Computed values

Within DD-PBE0 on HSE06 geometries, the P_Si–C_i complex in 4H-SiC (4H structure, Si h-site, defect charge +1, spin state S = 1, approximate point group Cs) is found to have a total spin population on the C atoms of 1.63 electrons, a total spin population on the P atoms of 0.09 electrons and a total spin population on the Si atoms of 0.28 electrons.